Calculated properties

We ran r²SCAN on a Zn atom (bonded to 5 O; 3.25 Å from the defect) at an O vacancy holding two H (charge 0; as two H on metals; the missing O was bonded to 3 In and 1 Zn; nearest metals In at 2.0 Å, Zn at 2.1 Å, In at 2.2 Å, In at 2.3 Å and Zn at 3.6 Å) in amorphous In-Ga-Zn oxide (In:Ga:Zn = 2:1:2) (remark: not checked against measurements; a learned potential made the glass; with the core hole its sign may differ) and found that its initial-state Zn 1s core-level shift (CLS) from the mean Zn binding energy in the defect-free film is -0.13 eV and its initial-state Zn 1s core-level shift (CLS) from the same atom's binding energy in the pristine structure is -0.02 eV.
We ran DD-PBE0 on HSE06 geometries on copper incorporated on the tin sublattice in rutile SnO2 in P42/mnm (charge 0, spin 3/2, about C2v symmetry, nucleus: O with 1 Cu at 2.08 Å and 2 Sn at 2.22 Å, 2.08 Å from the atom with the most spin) (remark: the ground state is unsure) and found that its isotropic ¹⁷O hyperfine constant A_iso is -31.5 MHz, its anisotropic part b of the ¹⁷O hyperfine interaction (A∥ = a_iso + 2b) is -41.9 MHz, its nuclear quadrupole coupling constant of ¹⁷O is -12.8 MHz and its local spin population from Voronoi analysis is 0.962 electrons.
We ran r2SCAN+rVV10//rev-vdW-DF2 on the reaction Ru(acac)2(CO)2* → Ru(CH3C(O)CHC(CH2)O)(acac)(CO)2* + H* on Ru(10-15) precovered with 5.9 O per nm² (1.69 nm² cell, acac: acetylacetonate) (remark: the same calculation in rev-vdW-DF2 missed its lab check on clean surfaces' barriers; the layer rearranges into a higher form than its reference, and a lower one may exist; the search may have missed a lower arrangement of the layer) and found that its forward activation barrier from the adsorbed reactant is 1.13 eV and its ETS − E(gas-phase reactant) is -1.47 eV.
When the ligand transfer F* + SiCl2(CH3)2 → Cl* + SiFCl(CH3)2, which hands Cl to a top Ga atom (originally bonded to 5 F) on (01-12) GaF3 at the fivefold site (2.01 nm² surface cell) is calculated with r2SCAN+rVV10 (remark: not checked against measurements; the ligand ends on another atom), the ΔE from the most strongly bound state found to the isolated products is 1.38 eV.
When diffusion of the pair of substitutional Cu and a vacancy on Si sites along the (110) twin boundary in MnP-type NiSi is calculated with RPBE (remark: not checked against measurements), the segregation energy relative to the same defect in bulk NiSi (negative = favourable) is -1.20 eV.
When tungsten incorporated on the zirconium sublattice in baddeleyite (ZrO2) (charge 0, spin 1, about C1 symmetry, nucleus: O with 1 W at 2.02 Å and 2 Zr at 2.07 to 2.18 Å, 2.02 Å from the atom with the most spin) is calculated with r2SCAN on HSE06 geometries (remark: in a test radical the isotropic part was over 25% off the all-electron value), the isotropic ¹⁷O hyperfine constant A_iso is -3.58 MHz and the anisotropic part b of the ¹⁷O hyperfine interaction (A∥ = a_iso + 2b) is -1.91 MHz.
When diffusion of Si along the coincidence interface between Rh(111) and Ti-terminated TiN(111) (16:13 coincidence cell, rotation angle 13.9°, TiN strained by -0.4% and -0.4%) is calculated with RPBE (remark: the same calculation in r2SCAN missed its lab check; an idealized interface), the migration energy of the Si–vacancy pair on Rh sites along [-101] is 1.15 eV and the migration energy of the Si–vacancy pair on Rh sites along [1-21] is 1.15 eV.
When an O atom (bonded to 3 Hf at 1.98 to 2.13 Å; 3.4 Å from the defect's centre; 4.3 Å into the monoclinic HfO2(001) from the electrode's outer plane) at Nb on Hf's site (2.2 Å into the monoclinic HfO2(001) from the electrode's outer plane) in a stack of monoclinic HfO2(001) between Ti3AlC(001) electrodes is calculated with LAK ΔSCF on r2SCAN geometries (remark: atoms' shifts narrowly missed their lab check; one small model of the interface; the stack's own moments are left out; the oxide's binding energies are probably too high), the O 1s core-electron binding energy (CEBE) from the Fermi level, with one-line calibration to experiment is 531.09 eV.
When the etch step (*Si)SiF3 + Cl2(g) → *SiCl + SiClF3(g) (Cl2 breaking the last Si-Si back bond; once the site has reacted with 2 F2) on fluorine-terminated silicon (111) with one Si-F bond per top-layer atom (1.15 nm² surface cell) is calculated with r2SCAN+rVV10 (remark: not checked against measurements; an adsorbed atom starts beneath the surface; may include the relief of strain in an etched pit), the ΔE (separated reactants → separated products) is -3.43 eV.
We ran r2SCAN with semicore states on an O atom (bonded to 1 In and 3 Zn at 1.97 to 2.08 Å) in a-InGaZnO4 (cooling rate 3 K/ps) (quenched structure 6, no defects) (remark: such values missed their lab check; a learned potential made the glass) and found that its ¹⁷O NMR quadrupolar coupling parameter C_Q is -2.57 MHz.
When an O atom (bonded to 2 Ga and 1 Zn; 2.93 Å from the defect) at interstitial H (charge +1; as a hydroxyl; nearest metals Ga at 2.4 Å, Zn at 2.5 Å, Ga at 2.5 Å, Ga at 2.6 Å and Zn at 3.3 Å) in gallium zinc oxide (amorphous, 2 Ga per 1 Zn) is calculated with HSE06 on r2SCAN geometries (remark: such values missed their lab check; a learned potential made the glass), the ¹⁷O NMR quadrupolar coupling parameter C_Q is 5.68 MHz.
We ran r2SCAN+rVV10 on La/V co-substituted Pca2₁ HfO2 (La on 3.12% of cation sites, V on 3.12% of cation sites) (unstressed, one Hf30LaVO64 special quasi-random structure, single-domain, long axis labelled 1, positive 3 along the polarization relative to the fluorite parent phase) (remark: not checked against measurements) and found that its elastic constant C11 is 314 GPa, its elastic constant C22 is 387 GPa, its elastic constant C33 is 377 GPa, its elastic constant C23 is 126 GPa, its elastic constant C13 is 90 GPa and its elastic constant C12 is 120 GPa.
We ran r2SCAN on r2SCAN+rVV10 geometries on a surface Si atom (bonded to Cl and Ge, and to F and Cl of the adsorbate; 0.1 Å above the adsorbate-free surface's top heavy atom) beside reacted ClF3 (split into Cl (on Si) and 3 × F (on Si)) on Si0.5Ge0.5(100)-(2×1), with one Cl on each dimer atom (coverage 0.82 per nm²) (remark: one random arrangement of the alloy; other products may be lower) and found that its net Bader charge of the silicon atom in the ground state is 2.40 e and its final-state partial charge on Si from Bader analysis, including the charge of the core hole is 1.93 e.
When selenium incorporated on the oxygen sublattice in monoclinic Ga2O3 (threefold-coordinated O site with two octahedral Ga neighbors, charge state +2, Se relaxed off-site) is calculated with PBEsol, the Se self-force constant along the softest principal axis is 9.8 eV/Å², the on-site force constant of Se along the intermediate principal axis is 17.9 eV/Å² and the Se self-force constant along the stiffest principal axis is 19.1 eV/Å².
We ran r²SCAN on an isolated 4.8 nm thick (110) slab of Al2Cu in I4/mcm (45 atomic planes, both surfaces truncated at the Al plane 1.35 Å above the next Al plane) and found that its relaxed interlayer spacing d_1,2 (layers numbered from the top) is 1.254 Å, its relaxed interlayer spacing d_2,3 (layers numbered from the top) is 0.885 Å and its relaxed interlayer spacing d_3,4 (layers numbered from the top) is 0.702 Å.
We ran r2SCAN+rVV10//rev-vdW-DF2 on Al(C2H5)F2 adsorbed on Al-terminated NiAl(100) (remark: the same calculation in rev-vdW-DF2 missed its lab check on binding energies) and found that its ΔG of adsorption at 200 °C and a pressure of 10 Pa, harmonic adsorbate model is -1.57 eV, its ΔG of adsorption at 300 °C and a pressure of 10 Pa, harmonic adsorbate model is -1.30 eV and its ΔG of adsorption at 400 °C and a pressure of 10 Pa, harmonic adsorbate model is -1.02 eV.
When gaseous ZnCl2(NHMe2) (name: dichloro(dimethylamine)zinc) is calculated with binary-encounter-Bethe (BEB) theory on G0W0 levels//ωB97X-D3(BJ) (remark: not checked against measurements), the electron-impact ionisation rate coefficient for Maxwellian electrons at kT = 2 eV is 3.7e-16 m³/s, the electron-impact ionisation rate coefficient for Maxwellian electrons at kT = 3 eV is 3.2e-15 m³/s, the electron-impact ionisation rate coefficient for Maxwellian electrons at kT = 5 eV is 2.2e-14 m³/s and the electron-impact ionisation rate coefficient for Maxwellian electrons at kT = 10 eV is 1.2e-13 m³/s.
When the etch step (*N)Si(OH)3 + H2O(g) + H2O(g) → *NH + H2O(g) + Si(OH)4(g) (H2O breaking the last Si-N back bond, with a second H2O as the proton's relay; once the site has reacted with 2 H2O) on β-Si3N4(0001) with 6.0 OH and 6.0 NH per nm² (1.50 nm² cell) is calculated with r2SCAN+rVV10 (remark: the reference surface relaxed to a lower form; the surface is metastable, as it has a lower form), the newly formed N–H bond distance in the product state is 1.02 Å.
We ran RPBE on r2SCAN geometries on zirconium incorporated on the titanium sublattice in TiSi2 in Cmcm (Δμi ≤ 0 and vacancy E_f ≥ 0 as the only bounds on the rich limits, no limits from other compounds) (remark: not checked against measurements) and found that its dissolution energy of Zr from bulk Zr (Ti-rich) is -0.22 eV and its dissolution energy of Zr from bulk Zr (Si-rich) is -1.60 eV.
When H interstitial near the SiO2–Si(001) interface (depth 0.5 Å in Si (interface 1), bonded to 1 O in charge state +1 and to 1 Si in charge state -1) is calculated with HSE06 (remark: one site in one model; its depth differs with its charge; this method missed its lab check; includes rebonding), the unrelaxed charge transition level (0 → -1, initial-state geometry) with respect to the valence band top of Si is 1.29 eV, the E(q = -1, geometry of q = 0) − E(q = -1, relaxed geometry) is 0.45 eV and the configuration-coordinate difference ΔQ between the 0 and -1 charge states is 7.0 amu^½ Å.
When sodium incorporated on the calcium sublattice neighboring interstitial fluorine in CaF2 in Fm-3m (lowest-energy structure taken separately for each charge) is calculated with HSE06 (remark: not checked against measurements), the relaxation volume in charge state 0 is 13.4 Å³, the min. slope of formation energy vs. (001) biaxial tensile strain across orientational variants of the defect, charge 0 is -108 meV/%, the maximum dE_f/dε over defect orientations for biaxial tensile strain in the (001) plane, charge state 0 is -93 meV/%, the strain derivative of the defect formation energy for uniaxial stress along [110] (tensile strain positive), charge state 0, minimum over defect orientations is -33 meV/% and the strain derivative of the defect formation energy for uniaxial stress along [110] (tensile strain positive), charge state 0, maximum over defect orientations is -20 meV/%.
When a Ga atom (with a share of the trapped electrons; neighbours O at 1.90, 1.93 and 2.04 Å; nearest metal Zn at 2.60 Å; 1.69 Å from the defect) at an O vacancy (charge 0; the missing O was bonded to 1 In, 1 Ga and 1 Zn; nearest metals Ga at 1.7 Å, Zn at 1.9 Å, In at 2.4 Å, Zn at 3.0 Å and Zn at 3.5 Å) in amorphous indium gallium zinc oxide with an atomic ratio of In:Ga:Zn = 4:2:3 is calculated with LAK ΔSCF on r2SCAN geometries (remark: not checked against measurements; a learned potential made the glass), the Ga 2p binding energy relative to the average for gallium in the defect-free film is -0.72 eV.
We ran LAK on r2SCAN+rVV10 geometries on MoTe2 (2H polytype, P63/mmc) containing 5.4×10²⁰ F atoms per cm³ on 2.08% of its Te lattice sites (bulk, supercell with neutral dopants, fixed undoped r2SCAN+rVV10 lattice, Wyckoff site symmetry m, spin-orbit coupling omitted) (remark: not checked against measurements; another form is close in energy, and other methods may prefer it) and found that its proportion of the CBM wavefunction residing on F is 0.6 % and its conduction band edge spin splitting (minority minus majority) is -0.002 eV.
When manganese incorporated on the gallium sublattice neighboring zinc incorporated on the gallium sublattice in wurtzite GaN (charge 0, spin 3/2, about Cs symmetry, nucleus: Ga with 4 N at 1.94 to 1.95 Å, 3.22 Å from the atom with the most spin, mean of 2 alike) is calculated with HSE06, the nuclear quadrupole coupling constant (NQCC) of gallium-69 is 4.46 MHz, the EFG asymmetry parameter η is 0.68, the local spin population from Voronoi analysis is 0.012 electrons, the site-projected net spin of s character (PAW sphere) is 0.003 electrons, the integrated p spin density inside the atomic PAW sphere is 0.006 electrons and the integrated d spin density inside the atomic PAW sphere is 0.003 electrons.